When tetragonal LaPdGe2Si in I4mm is calculated with GGA-PBEsol (remark: without LO-TO splitting), the highest optical phonon frequency at Γ is 347 cm⁻¹.

When orthorhombic BiInS3 in Cmc21 is calculated with rVV10 (remark: without LO-TO splitting), the highest optical phonon frequency at Γ is 313 cm⁻¹.

When orthorhombic RuCu3 in Cmmm is calculated with GGA-PBEsol (remark: without LO-TO splitting), the highest optical phonon frequency at Γ is 273 cm⁻¹.

When InGa3Te2S2 in P3m1 is calculated with r2SCAN+D3(BJ) (remark: without LO-TO splitting), the highest optical phonon frequency at Γ is 303 cm⁻¹.